Computed values

rev-vdW-DF2 run on SiOC(CF3)(CHC(CF3)(O)) adsorbed on Rh(111) finished: shortest O–Rh bond length between adsorbate and surface = 2.19 angstrom, shortest C–Rh bond length between adsorbate and surface = 2.08 angstrom, shortest Si–Rh bond length between adsorbate and surface = 2.25 angstrom, longest O-C bond length in the adsorbate = 1.41 angstrom, longest carbon-carbon bond length in the adsorbate = 1.53 angstrom, intramolecular O–Si bond length of the adsorbed species = 1.68 angstrom